Calculated properties

At the r2SCAN with HSE06's opening level, the amorphous-SiO2/mostly crystalline HfO2 interface with an oxide layer of V and La in a 75:25 ratio (remark: a learned potential made the glass) shows a calculated slab gap of 3.081 eV.